DFT results

formula	symmetry	functional	reflectance (λ = 450 nm) [%]	reflectance (λ = 550 nm) [%]	reflectance (λ = 633 nm) [%]	reflectance (λ = 650 nm) [%]
UFeGeN	P4/nmm	r²SCAN	45	45	43	43
Mg2Ir2PdZn5	P4/mbm	r²SCAN	42	50	59	60
HfRhPdIn	F-43m	r²SCAN	44	36	33	35
Pd8Pt2Te	C2/m	r²SCAN	64	69	70	70
ordered Sc2CTe0.5S0.5	P-6m2	r²SCAN	34	39	35	34
Mg2RhB6	Pbam	r²SCAN	42	44	44	44
BaAu2As2	C2/m	r²SCAN	41	39	36	36
CuMg4O5	I4/mmm	r2SCAN+U	7	8	9	9
CuAl	P-6m2	r²SCAN	71	68	68	68
Ta3AlB4	Pmmm	r²SCAN	54	52	51	50
Ni9PtGe2	P4/mmm	r²SCAN	61	65	68	68
Mg4AuSn	R-3m	r²SCAN	45	34	48	53
SrPd2In5	Immm	r²SCAN	60	68	69	69
HgSbAs	R3m	r2SCAN+rVV10	56	49	46	45
Mg3Ag7In2	I4/mmm	r²SCAN	71	61	52	51
Sc5NiAu4	P4/mmm	r²SCAN	30	30	44	46
Ag8P	I4/mmm	r²SCAN	63	66	71	72
Sc6Mg2N	Fm-3m	r²SCAN	38	50	60	60
TaRuAu	I4mm	r²SCAN	57	58	54	53
SrZn2Ga	Amm2	r²SCAN	59	54	54	54
Ba2Au5Ga4	Fmmm	r²SCAN	57	57	62	63
ordered Hf0.25Zr0.75P	Pm-3m	r²SCAN	39	36	38	43
ZrTa2Nb	P4/mmm	r²SCAN	49	48	63	65
TmRhAl	Pnma	r²SCAN	56	50	56	58